Simulation summary

- PdSr2Ge in Amm2: r²SCAN volume 29 Å³/atom